First-principles data

rMS-RPBEl gives tetragonal Cu2CdI4 (space group I-42m, tetragonal) an E_form of -0.27 eV atom⁻¹.